Crystal  Symmetry  Case  Method  Remark  Result
GaN(101̄0) (clean surface)  -  N atom (bonded to H and 2 C, and to Ga of the surface; donating an H bond to N) of intact adsorbed HNMe2, 1.01 nm⁻² coverage  r2SCAN+rVV10  -  N-H bond distance 1.04 Å; N-C bond distance 1.47 Å; nitrogen–gallium bond distance to the surface 2.05 Å; length of the hydrogen bond donated to nitrogen, measured between H and the acceptor 1.92 Å; height above the topmost non-hydrogen atom of the adsorbate-free surface 1.7 Å
baddeleyite-type HfO₂  -  Fᵢ–Ti_Hf center, defect charge -2, electron spin 1/2, point symmetry ~C1  hybrid DFT (HSE06)  -  spin population summed over all F atoms 0.00 electrons; spin population summed over all Hf atoms 0.02 electrons; spin population summed over all O atoms 0.08 electrons; spin population summed over all Ti atoms 0.90 electrons
N_O in amorphous In-Zn oxide (In:Zn = 1:2)  -  averaged across sites  HSE06 (relaxed in HSE06)  a learned potential made the glass; not checked against measurements, and a related check on crystals missed  effective correlation energy U -0.18 eV
the reaction AlH(CH3)2* → Al(CH3)2* + H* on Al/Rh-terminated RhAl(110) precovered with 15.8 Al per nm²  -  1.01 nm² cell  harmonic transition-state theory on r2SCAN+rVV10//rev-vdW-DF2  the same calculation in rev-vdW-DF2 missed its lab check on clean surfaces' barriers; the surface itself rearranges  lg(k_fwd/s⁻¹) at 200 °C 9.7; lg(k_fwd/s⁻¹) at 300 °C 10.3; lg(k_fwd/s⁻¹) at 400 °C 10.8; base-10 logarithm of the per-site reverse rate constant in s⁻¹ at 300 °C and unit coverages 12.7; log₁₀ of the surface reaction probability per collision from the gas phase at 300 °C 0.0
hexagonal CSi  P6₃mc  He_i at the 90° C-core Shockley partial in the basal plane, 4H polytype, Burgers vector 1/3⟨1-100⟩, line along ⟨11-20⟩, glide plane (0001), core structure: glide set, with the single-period reconstruction, one defect per 12.3 Å of line  DFT (r2SCAN)  this method missed its lab check in Si; the clean core has a lower form, which was corrected for  binding energy to the dislocation in charge state 0 (positive = attractive) 0.68 eV
a free-standing (11-20) film of 10 cation layers cut from α (corundum, R-3c) Ga2O3  -  indexed on a 5.0 × 5.0 × 13.4 Å cell, bare  one-shot HSE06 on r2SCAN+rVV10 orbitals and geometries  not checked against measurements; the k-mesh can miss a band edge  electron affinity from the bulk CBM, averaged over both surfaces 4.53 eV
amorphous In-Zn oxide (In:Zn = 1:5)  -  Zn atom (bonded to 4 O; to 5 O without the defect; 3.43 Å from the defect) at an O vacancy holding one H (charge +1; as H on metal; the missing O was bonded to 2 In and 1 Zn; nearest metals Zn at 2.0 Å, In at 2.1 Å, In at 2.5 Å, Zn at 2.8 Å and Zn at 3.2 Å)  DFT (r2SCAN)  such values missed their lab check; a learned potential made the glass; the sign means little, as η is near 1  ⁶⁷Zn C_Q -16.1 MHz; asymmetry parameter of the nuclear quadrupole interaction 0.93
a-InGaZnO (In:Ga:Zn = 3:1:2)  -  In atom (bonded to 5 O; 3.26 Å from the defect) at an O vacancy holding one H (charge -1; as H on metal; the missing O was bonded to 1 In and 2 Zn; nearest metals Zn at 1.8 Å, Zn at 2.0 Å, In at 2.1 Å, In at 3.3 Å and Ga at 3.4 Å)  DFT (r2SCAN)  such values missed their lab check, which had only other elements; a learned potential made the glass; it may ionize in a larger cell; metals trap two of the electrons, and in HSE06 such forms are almost never as stable as charge +1  ¹¹⁵In nuclear quadrupole coupling constant (C_Q) -179 MHz; asymmetry parameter of the nuclear quadrupole interaction 0.21